Calculated properties

Task: estimate the HSE06 on r²SCAN geometries result for an O atom (neighbours Ga at 1.91 Å (which has 3 O), Zn at 1.93 Å (4 O), Zn at 2.02 Å (3 O), Zn at 2.09 Å (4 O); 2.68 Å from the defect) at an O vacancy holding one H (charge -1; as H on metal; the missing O was bonded to 1 In, 1 Ga and 1 Zn; nearest metals In at 1.5 Å, Ga at 1.7 Å, Zn at 1.9 Å, Zn at 3.4 Å and Zn at 3.4 Å) in amorphous InGaZnO₄ with a low mass density of 5.24 g cm⁻³ (remark: such values missed their lab check; a learned potential made the glass; metals trap two of the electrons, and in HSE06 such forms are almost never as stable as charge +1).
Answer: ¹⁷O C_Q -3.14 MHz and electric field gradient asymmetry parameter 0.32